YClBr2 (space group C2/m)
functional: rVV10
bulk modulus: 12 GPa